Simulation summary

With r2SCAN with HSE06 band edges, we obtain for S on O's site in monoclinic ZrO2 (space group P21/c) (on the 4e site with 3 Zr + 1 O neighbours at a mean 2.21 Å, in the growth that favours it most, with chemical potentials relative to the elements of -1.79 eV for S and -4.63 eV for O) (remark: not checked against measurements) a formation energy E_f of the defect with charge +3 for a Fermi level at the top of the valence band of -3.14 eV, a formation energy E_f of the defect with charge +2 for a Fermi level at the top of the valence band of -1.99 eV, a formation energy E_f of the defect with charge +1 for a Fermi level at the top of the valence band of 0.45 eV, a formation energy E_f of the defect with charge 0 for a Fermi level at the top of the valence band of 2.08 eV, a formation energy E_f of the defect with charge -1 for a Fermi level at the top of the valence band of 7.43 eV and a formation energy E_f of the defect with charge -2 for a Fermi level at the top of the valence band of 12.41 eV.